Formula  System  Method  Remark  Result
H interstitial in 3:1:2 (In:Al:Zn) amorphous In-Al-Zn oxide  E$_{F}$ = E$_{C}$, 18 sampled sites capable of trapping electrons  DD-PBE0  a learned potential made the glass; not checked against measurements  share of sites whose stable charge is +1 89 %; share of sites whose stable charge is -1 11 %
H_i defect in amorphous In-Ga-Sn-Zn oxide (In:Ga:Sn:Zn = 2:1:1:2)  E$_{F}$ = E$_{C}$, 18 sampled sites capable of trapping electrons  r²SCAN  a learned potential made the glass; not checked against measurements  share of sites whose stable charge is +1 100 %
H-occupied O vacancy in amorphous In-Ge oxide with In:Ge = 5:1  E$_{F}$ = E$_{C}$, 12 sampled sites capable of trapping electrons  r²SCAN  a learned potential made the glass; not checked against measurements  share of sites whose stable charge is +1 100 %
single hydrogen atom at an oxygen vacancy site in amorphous In-Ga-Sn oxide, cation ratio In:Ga:Sn = 1:1:1  E$_{F}$ = E$_{C}$, 6 sampled sites capable of trapping electrons  HSE06 (relaxed in HSE06)  a learned potential made the glass; not checked against measurements  share of sites whose stable charge is +1 100 %